Simulation summary

formula, case, method, remark, result
"β-phase Ga2O3(010) surface after hydroxylation, with areal densities of 5.8 nm⁻² for terminal OH and 5.8 nm⁻² for bridging OH", "reaction O-H* + MoO2Cl2 → O-MoO2Cl* + HCl (first ligand exchange), 1.37 nm² cell", ωB97M-V//r2SCAN+rVV10, not checked against measurements, "reactant adsorption energy (negative if bound) -1.75 eV; E_rxn (separated products vs. separated reactants) -0.88 eV; reaction energy for the lowest-energy site found, between separated reactants and separated products -1.28 eV; reaction energy excluding product desorption (separated reactants to adsorbed products) -1.27 eV; desorption energy of the volatile product 0.40 eV"
ZnO, "Sb_{Zn}, charge +2, spin 1/2, about C3v symmetry, nucleus: Zn with 4 O at 1.93 to 2.11 Å, 3.31 Å from the atom with the most spin, mean of 3 alike", DD-PBE0 on HSE06 geometries, this charge is never the stable one, ⁶⁷Zn electric quadrupole coupling e²qQ/h 26.2 MHz; integrated spin magnetization in the atom's Voronoi volume 0.003 electrons
"free-standing ZrO2 slab (parent phase: monoclinic P21/c, orientation: (010), cation layers: 6)", with 3 H2O taken up on each face per 27 Å² cell, LDA on r2SCAN+rVV10 geometries, not checked against measurements; some molecules are loosely bound and turn easily; sensitive to the arrangement of H, magnitude of the vacuum potential step across the slab 0.02 eV
fluorine substituting for oxygen in amorphous indium gallium zinc oxide (In:Ga:Zn = 5:1:6), -, DFT-HSE06, a learned potential made the glass; not checked against measurements; the sites that gave a value needn't be typical, "standard deviation over sites of the reaction energy for filling the O vacancy from ½F2 (charge +2 when empty, +1 when filled, Fermi level at the CBM) 0.41 eV"